PET-OMAD-S (machine-learned potential) run on YGaN2 (space group P-4m2) finished: softest optical mode frequency at q = 0 (negative if unstable) = 161.0 cm-1